Computed values

Q: What does GFN1-xTB (tight binding) give for ordered Sn0.375Ge0.3125Si0.3125 (space group P3m1) ((0001)-plane biaxial strain: +2%, cell clamped out of plane)?
A: The energy relative to the unstrained cell is 8.234 meV/atom and the mean in-plane stress, positive in tension is 2.402 GPa.

Q: What does MEAM (force field) give for TiNi4Al5 (space group P4/mmm) (-2% biaxial strain in the (001) plane) (remark: doubtful: it relaxed to a cell whose proportions differ from the given one's by over 8%)?
A: The energy relative to the unstrained cell is 3.295 meV/atom and the mean in-plane stress, positive in tension is -1.698 GPa.

Q: What does DFT (r2SCAN) give for Cr2HgO4 (space group I41/amd) (-3% isotropic strain within the (100) plane) (remark: doubtful)?
A: The energy relative to the unstrained cell is 15.93 meV/atom.

Task: estimate the rev-vdW-DF2 result for HfS2Br2 (space group C2/m) (+3% biaxial strain in the (001) plane) (remark: doubtful: two programs disagree under rev-vdW-DF2).
Answer: energy relative to the unstrained cell 12.06 meV/atom

Q: What does r2SCAN+D3(BJ) give for CaSr2Br6 (space group C2/m) (uniaxially strained by +0.75% along [001])?
A: The energy relative to the unstrained cell is 0.144 meV/atom and the uniaxial stress, positive in tension is 0.236 GPa.

Task: estimate the r2SCAN+rVV10 result for Ge6SnSe8 (space group R-3) (+3.6% shear strain between [1-100] and [0001]).
Answer: energy relative to the unstrained cell 0.637 meV/atom and shear stress 0.221 GPa

Q: What does MACE-MPA-0 (machine-learned potential) give for InAu (space group Pnma) (uniaxially strained by +3.6% along [100])?
A: The energy relative to the unstrained cell is 1.539 meV/atom and the uniaxial stress, positive in tension is 0.637 GPa.

Task: estimate the Tersoff (force field) result for CSi5 (space group C222) (+4.5% isotropic strain within the (010) plane).
Answer: energy relative to the unstrained cell 39.41 meV/atom and mean in-plane stress, positive in tension 8.451 GPa